Computed values

With GGA-PBEsol, we obtain for In3AsSb2 (space group P3m1) (under biaxial strain of +1% in the (0001) plane) an average DOS within approximately ±0.2 eV of the Fermi level of 0.045 states/eV per atom, an energy difference ΔE with respect to the unstrained lattice of 1.853 meV/atom and an avg. in-plane stress (+ = tension) of 0.901 GPa.

Calculations on ZnPtCd2 (space group P4/mmm) (under biaxial strain of -3.6% in the (001) plane) with rev-vdW-DF2 yield an average DOS within approximately ±0.2 eV of the Fermi level of 0.350 states/eV per atom.

Calculations on NiCoSrBaO5 (space group Pmmm) with GGA-PBE yield an average DOS within approximately ±0.2 eV of the Fermi level of 0.796 states/eV per atom, a spin polarisation in the vicinity of the Fermi level of -88.34 % and a largest local spin magnetic moment μ_spin of 2.364 μ_B.

Calculations on OsRu (space group Cmmm) with optB88-vdW yield an average DOS within approximately ±0.2 eV of the Fermi level of 1.523 states/eV per atom, an average band velocity magnitude at EF of 4.543 10⁵ m/s, a spin polarisation in the vicinity of the Fermi level of 9.26 % and a largest local spin magnetic moment μ_spin of 0.552 μ_B.

Calculations on In3Y (space group Pm-3m) (external pressure of 10 GPa) with GGA-PBEsol yield an average DOS within approximately ±0.2 eV of the Fermi level of 0.428 states/eV per atom.

Calculations on GaInNSb (space group P3m1) with GGA-PBEsol yield an average DOS within approximately ±0.2 eV of the Fermi level of 0.215 states/eV per atom.

With GGA-PBEsol, we obtain for AlOs2Mo (space group Fm-3m) an average DOS within approximately ±0.2 eV of the Fermi level of 0.610 states/eV per atom, an average band velocity magnitude at EF of 3.594 10⁵ m/s, a G_VRH of 121.4 GPa, a VRH-averaged elastic modulus E of 321.2 GPa, a stiffness matrix element C11 of 422.5 GPa and a stiffness matrix element C12 of 242.1 GPa.

With PBE+rVV10L, we obtain for ordered W0.5Mo0.5N (space group P-3m1) (under biaxial strain of +1.2% in the (0001) plane) an average DOS within approximately ±0.2 eV of the Fermi level of 0.452 states/eV per atom, an average band velocity magnitude at EF of 7.100 10⁵ m/s, an energy difference ΔE with respect to the unstrained lattice of 5.922 meV/atom and an avg. in-plane stress (+ = tension) of 7.622 GPa.

With r²SCAN, we obtain for SnIn4Ag5 (space group Cm) (under biaxial strain of +2% in the (010) plane) an average DOS within approximately ±0.2 eV of the Fermi level of 0.316 states/eV per atom and an avg. in-plane stress (+ = tension) of 1.803 GPa.

Calculations on VNbTa2Si2 (space group Amm2) (at 6 GPa) with GGA-PBE yield an average DOS within approximately ±0.2 eV of the Fermi level of 0.525 states/eV per atom.

With GGA-PBEsol, we obtain for CeB3C3 (space group R3m) (under biaxial strain of -1.5% in the (0001) plane) (remark: doubtful) an average DOS within approximately ±0.2 eV of the Fermi level of 0.497 states/eV per atom.

With r²SCAN, we obtain for alpha-Ti (+5.4% [0001]/[1-100] shear strain) an average DOS within approximately ±0.2 eV of the Fermi level of 0.946 states/eV per atom, an average band velocity magnitude at EF of 3.010 10⁵ m/s, an energy difference ΔE with respect to the unstrained lattice of 8.618 meV/atom and a σ_shear of 2.850 GPa.